Simulation summary

With r2SCAN meta-GGA, we obtain for HfZrTiNiPd₃As₄ [#6] a field gradient Vzz (Ni) of 3.83 ×10²¹ V/m², a field gradient's asymmetry (Ni) of 0.13, a quadrupole coupling size (Ni) of 15.0 MHz and a highest NQR line (Ni) of 7.51 MHz.